Simulation summary

TlRe3Se4Cl2 (P-1) was studied in r²SCAN+rVV10, where its shear modulus equals 16 GPa and its Young's modulus E equals 42 GPa.